Relaxed structures from a DFT study of SiH3 adsorbed on Mo(110) precovered with 6.2 I per nm²

They can include metastable forms and reference structures, such as a clean host or a free molecule. Learned potentials proposed many of the starting structures, and made any amorphous part.

A slab (H3I7Mo64Si), relaxed in rev-vdW-DF2 with the first 32 atoms held:
75
Lattice="10.9074 0 0 -3.6358 10.2836 0 0 0 22.5" pbc="T T F"
Mo 0 0 6
Mo 2.727 0 6
Mo 5.454 0 6
Mo 8.181 0 6
Mo -0.909 2.571 6
Mo 1.818 2.571 6
Mo 4.545 2.571 6
Mo 7.272 2.571 6
Mo -1.818 5.142 6
Mo 0.909 5.142 6
Mo 3.636 5.142 6
Mo 6.363 5.142 6
Mo -2.727 7.713 6
Mo 0 7.713 6
Mo 2.727 7.713 6
Mo 5.454 7.713 6
Mo 0.909 1.285 8.226
Mo 3.636 1.285 8.226
Mo 6.363 1.285 8.226
Mo 9.089 1.285 8.226
Mo 0 3.856 8.226
Mo 2.727 3.856 8.226
Mo 5.454 3.856 8.226
Mo 8.181 3.856 8.226
Mo -0.909 6.427 8.226
Mo 1.818 6.427 8.226
Mo 4.545 6.427 8.226
Mo 7.272 6.427 8.226
Mo -1.818 8.998 8.226
Mo 0.909 8.998 8.226
Mo 3.636 8.998 8.226
Mo 6.363 8.998 8.226
Mo 8.184 0.028 10.434
Mo 4.532 2.577 10.449
Mo 0.892 5.124 10.446
Mo 2.742 7.698 10.442
Mo 8.158 7.726 10.448
Mo 0.002 -0.001 10.467
Mo 5.447 0.002 10.475
Mo -0.888 2.558 10.459
Mo 1.823 2.565 10.469
Mo 7.272 2.572 10.467
Mo 3.633 5.129 10.467
Mo 6.37 5.133 10.467
Mo 9.086 5.146 10.463
Mo -0.001 7.722 10.476
Mo 5.455 7.72 10.46
Mo -0.897 10.272 10.464
Mo 0.959 1.256 12.545
Mo 8.251 3.812 12.548
Mo 6.3 1.346 12.57
Mo 2.743 3.854 12.591
Mo 4.622 6.39 12.595
Mo -1.003 6.482 12.556
Mo 0.976 8.963 12.589
Mo 6.335 9.023 12.558
Mo 3.645 1.278 12.747
Mo 9.089 1.273 12.735
Mo -0.024 3.86 12.736
Mo 1.774 6.383 12.724
Mo -1.807 8.993 12.75
Mo 3.65 9.034 12.683
Mo 5.471 3.837 12.771
Mo 7.286 6.433 12.768
H 2.428 5.164 13.888
H 4.58 6.305 14.451
Si 3.263 7.37 14.477
I 7.381 0.472 14.955
I -0.061 1.997 14.983
I 7.256 4.508 15.004
I 0.017 5.805 15.01
I 7.278 8.291 15.029
I -0.119 9.676 15.017
I 3.779 3.087 15.051
H 3.144 7.415 15.972

A slab (H3I7Mo64Si), relaxed in rev-vdW-DF2 with the first 32 atoms held:
75
Lattice="10.9074 0 0 -3.6358 10.2836 0 0 0 22.5" pbc="T T F"
Mo 0 0 6
Mo 2.727 0 6
Mo 5.454 0 6
Mo 8.181 0 6
Mo -0.909 2.571 6
Mo 1.818 2.571 6
Mo 4.545 2.571 6
Mo 7.272 2.571 6
Mo -1.818 5.142 6
Mo 0.909 5.142 6
Mo 3.636 5.142 6
Mo 6.363 5.142 6
Mo -2.727 7.713 6
Mo 0 7.713 6
Mo 2.727 7.713 6
Mo 5.454 7.713 6
Mo 0.909 1.285 8.226
Mo 3.636 1.285 8.226
Mo 6.363 1.285 8.226
Mo 9.089 1.285 8.226
Mo 0 3.856 8.226
Mo 2.727 3.856 8.226
Mo 5.454 3.856 8.226
Mo 8.181 3.856 8.226
Mo -0.909 6.427 8.226
Mo 1.818 6.427 8.226
Mo 4.545 6.427 8.226
Mo 7.272 6.427 8.226
Mo -1.818 8.998 8.226
Mo 0.909 8.998 8.226
Mo 3.636 8.998 8.226
Mo 6.363 8.998 8.226
Mo -0.9 2.551 10.447
Mo 0.883 5.156 10.433
Mo 2.729 7.707 10.449
Mo 5.455 0.003 10.47
Mo 8.16 0.015 10.453
Mo 1.819 2.568 10.466
Mo 4.53 2.576 10.451
Mo 7.269 2.579 10.47
Mo -1.815 5.14 10.475
Mo 3.647 5.131 10.46
Mo 6.378 5.131 10.456
Mo -0.013 7.727 10.452
Mo 5.453 7.713 10.471
Mo 8.177 7.716 10.48
Mo -3.632 10.278 10.47
Mo -0.891 10.271 10.454
Mo 6.31 1.33 12.546
Mo 2.647 3.925 12.539
Mo 0.978 1.233 12.55
Mo 8.231 3.836 12.573
Mo 4.61 6.394 12.565
Mo -0.884 6.458 12.625
Mo 1.844 6.457 12.632
Mo 0.946 8.964 12.552
Mo 6.283 9.046 12.553
Mo 9.098 1.304 12.742
Mo 5.441 3.869 12.748
Mo 3.629 1.284 12.755
Mo -0.007 3.866 12.755
Mo 7.253 6.422 12.758
Mo -1.817 8.995 12.759
Mo 3.632 8.995 12.76
H -0.893 6.749 14.499
Si -0.233 5.309 14.869
I 7.356 0.576 14.981
I -0.051 2.005 14.975
I 3.657 3.155 14.97
I 7.084 4.524 14.976
I 3.397 7.101 14.96
I 7.307 8.314 14.993
I -0.057 9.681 15.011
H 0.966 5.665 15.697
H -1.23 4.941 15.934
